DFT results

| Compound | Symmetry | System | Method | Density of states within about 0.2 eV of the Fermi energy [states/eV per atom] |
|---|---|---|---|---|
| ordered Ta1.5Nb0.5Mn(101) surface | No. 123 | 11.7 Å thick layer | PBEsol | 0.956 |